Simulation summary

According to HSEsol, tetragonal Se4 Sn1 Tl2 Zn1 (I$\bar{4}$2m, #121) has a calculated direct gap E$_{g}$^dir of 0.83 eV, a crystal density of 7.16 g cm⁻³ and an energy relative to the most stable decomposition products of -1 meV atom⁻¹. At the r2SCAN+rVV10 level, rhombohedral F5 Lu3 S1 Se1 (R3m, #160) shows a volume per atom of 16.8 A^3/atom. At the r2SCAN+U, with Eu²⁺ and U = 5 eV level, hexagonal As1 Eu1 Pd1 (P6$_{3}$/mmc, #194) shows a position of the lowest unoccupied 4f level (r2SCAN+U) of 9.4 eV and a top of the occupied 4f states (r2SCAN+U) of -1.0 eV. According to r2SCAN+rVV10, tetragonal ordered Cs$_{0.5}$Na$_{0.5}$MnAs (P4/nmm, #129) has a largest atomic magnetic moment of 4.00 μ_B, a magnetization of 0.00 T and an energetic preference for ferromagnetism over the lowest-lying alternative ordering of -410 meV per magnetic atom. According to DFT-HSE06, monoclinic B1 S3 Y1 (P2$_{1}$/c, #14) has a calculated direct gap E$_{g}$^dir of 2.99 eV. According to DFT-r2SCAN, orthorhombic Gd1 O3 Rh1 (Cmcm, #63) (remark: the magnetic order is undecided) has a magnetic moment of 0.00 μB per atom. According to DFT-r2SCAN, orthorhombic Ni3 Ta2 (Immm, #71) has a magnetic moment of 0.16 μB per atom. According to r2SCANh, rock-salt CoO (Fm-3m) has a calculated direct gap E$_{g}$^dir of 3.22 eV and a crystal density of 6.56 g cm⁻³. Measurements on CoO (Fm-3m) find a density of 6.45 g/cm³ (halite, calculated from molar volume). At the DFT-r2SCAN level, cubic Al3 B6 Co20 (Fm$\bar{3}$m, #225) (remark: the magnetic order is undecided) shows a magnetic moment of 0.80 μB per atom. As measured, it has a saturation moment per atom of 0.462 μB (tau (Cr23C6 type), per Co atom, extrapolated to 0 K and infinite field). At the DFT-PBE level, CsCr2NS2 (Pmm2) shows a volume per atom of 19.2 A^3/atom. According to HSEsol, monoclinic ordered CuTe$_{0.5}$S$_{1.5}$ (Cc, #9) has a formation enthalpy of -0.18 eV atom⁻¹. At the DFT-r2SCAN level, ZnNiFe4O8 (R3m) shows a crystal density of 5.39 g cm⁻³, an energy relative to the most stable decomposition products of 25 meV atom⁻¹ and a cohesive energy of 5.00 eV atom⁻¹. In the lab, Zn0.5Ni0.5Fe2O4 (alloy, spinel, Fd-3m) shows a density of 5.35 g/cm³ (ceramic, 298 K, X-ray density, X-ray diffraction). According to DFT-r2SCAN, SrGaGe2 (P-3m1) has a volume per atom of 24.0 A^3/atom. According to DFT-r2SCAN, monoclinic La1 O3 Sb1 (P2$_{1}$/c, #14) has a crystal density of 6.00 g cm⁻³, an energy relative to the most stable decomposition products of 101 meV atom⁻¹ and a cohesive energy of 5.55 eV atom⁻¹. At the DFT-r2SCAN level, rhombohedral O3 Pb1 Si1 (R3m, #160) shows a crystal density of 5.23 g cm⁻³, an energy relative to the most stable decomposition products of 114 meV atom⁻¹ and a cohesive energy of 5.46 eV atom⁻¹. Experiment gives O3 Pb1 Si1 (phase not stated) a density of 6.49 g/cm³ (298 K). At the r2SCANh level, cubic Ba2 O6 Th1 Ti1 (Fm$\bar{3}$m, #225) shows a magnetic moment of 0.00 μB per atom. At the DFT-PBEsol level, Ni6Cd2B (Fm-3m) shows a formation enthalpy of -0.10 eV atom⁻¹. At the DD-r2SCANH level, monoclinic Mg(ClO$_{4}$)$_{2}$·2H$_{2}$O (C2/m, #12) shows a calculated bandgap of 10.81 eV. According to r2SCAN+rVV10, RbY2AsS2 (P-3m1) (remark: the crystal is unstable) has an energy change ΔE on losing sulfur as a solid of 3.61 eV per S atom. According to the Bethe-Salpeter equation (on r2SCAN's bands), tetragonal Ga1 O4 P1 (I$\bar{4}$, #82) has an E$_{b}$^BSE (lowest singlet exciton) of 1.409 eV, a splitting between the lowest singlet and the lowest bright exciton of 556 meV, a total oscillator strength of the lowest bright exciton of 2.56 per nm³, an oscillator strength f of the lowest-energy bright exciton, maximized over light polarization of 7.7 per nm³ and a singlet–triplet exchange splitting of the lowest exciton of 312.8 meV. According to DFT-r2SCAN, hexagonal Hg1 O2 Si1 (P6/mmm, #191) has a magnetic moment of 0.00 μB per atom. At the DFT-r2SCAN level, tetragonal Co1 Fe1 S2 (I$\bar{4}$2d, #122) shows a magnetic moment of 0.00 μB per atom. According to DFT-r2SCAN, tetragonal Pd1 Pt1 S2 (P$\bar{4}$m2, #115) has a crystal density of 8.09 g cm⁻³, an energy relative to the most stable decomposition products of 3 meV atom⁻¹ and a cohesive energy of 4.43 eV atom⁻¹. According to DFT-PBE, tetragonal B2 Ge1 Mg2 Rh5 (P4/mbm, #127) has a crystal density of 8.43 g cm⁻³, an energy relative to the most stable decomposition products of -106 meV atom⁻¹, a cohesive energy of 5.42 eV atom⁻¹ and a Fermi-level density of states of 0.22 per eV per atom.